First-principles data

crystal & space group & case & method & remark & result \\
\hline
BePb$_{3}$S$_{4}$ & P$\bar{4}$3m & - & HSE06 & doubtful: it includes the strain energy of another functional's geometry & formation energy -0.4 eV per atom \\
Be3Cd3SeTe5 & P3m1 & - & PBEsol & doubtful & mean electronic relative permittivity 8.070; long-wavelength refractive index (mean over directions) 2.841 \\
MnAg$_{3}$Se$_{4}$ & I$\bar{4}$2m & magnetic moments reversed on every other (101) plane & HSE06 & - & largest spin moment on one atom 3.477 μB \\
RuO4 & C2/c & -3% biaxial strain in the (100) plane & rev-vdW-DF2 & - & calculated smallest direct gap 2.332 eV \\
C52H46Se4 & P-1 & - & rVV10 & without LO-TO splitting & highest zone-center phonon 3124 cm⁻¹ \\
TaCo & Pmma & - & PBEsol & - & volume 14 Å³ per atom \\
La3MnSb5 & P63/mcm & - & HSE06 & - & calculated band gap 0.0 eV \\
Ir$_{3}$Si$_{2}$ & P$\bar{3}$m1 & - & MACE-MPA-0 (machine-learned potential) & - & volume 14 Å³ per atom \\